DFT results

MnBa₂S₄ (space group I4/mmm) / r2SCAN+rVV10 / minimum manganese–sulfur bond distance d_min 2.36 Å / minimum barium–sulfur bond distance d_min 3.12 Å